Calculated properties

bare Mo(110) surface versus the β-Si₃N₄(0001) surface with 6.0 OH per nm² and 6.0 NH per nm², initial uptake of MoCl5 after the inhibitor (dimethylamino)trimethylsilane (100 Pa; a layer with a one-molecule gap in each cell wherever it stays), precursor at 10 Pa
functional: transition-state theory on r²SCAN+rVV10 (no better than guessing on published processes)
remark: this method missed its lab check on sticking probabilities; first steps on ideal surfaces, not a film's selectivity; the slab has a lower form; this approach missed its lab check on selectivity; uptake on Mo(110) may be too high; uptake on hydroxylated Si3N4 is rough
log10 of the uptake rate ratio, Mo(110) versus hydroxyl-terminated Si₃N₄, 250 °C: 2.4
log10 of the uptake rate ratio, Mo(110) versus hydroxyl-terminated Si₃N₄, 400 °C: 2.9
log10 of the uptake rate ratio, Mo(110) versus hydroxyl-terminated Si₃N₄, 550 °C: 3.1